First-principles data

orthorhombic B2Mn2TiV in Fmm2, #42; SevenNet-l3i5 (machine-learned potential); enthalpy of mixing ΔH_mix from the Fmmm end members VMnB and TiMnB -55.67 meV per atom